Calculated properties

underdense amorphous InGaZnO4 of density 4.75 g/cm³, In atom (bonded to 4 O; to 5 O without the defect; 2.32 Å from the defect) at an O vacancy (charge +2; the missing O was bonded to 1 In and 2 Zn; nearest metals In at 2.3 Å, Zn at 2.5 Å, Zn at 2.8 Å, Ga at 3.2 Å and Ga at 3.4 Å); r2SCAN (remark: not checked against measurements; a learned potential made the glass; without the cell's charged background, about 0.2 eV higher per unit of positive charge; with the core hole its sign may differ); initial-state In 1s binding-energy shift (relative to its element's mean in the defect-free film): 0.92 eV; initial-state In 1s binding-energy shift (relative to the same atom without the defect): 1.38 eV